## MoBr₄ adsorbed on Mo(110) with a precoverage of 10.7 NH nm⁻², slab cell with a surface area of 1.12 nm²
r2SCAN+rVV10//rev-vdW-DF2 results
remark: the same calculation in rev-vdW-DF2 missed its lab check on clean surfaces; an adsorbed state may be short-lived
adsorption energy (negative values indicate binding): -3.14 eV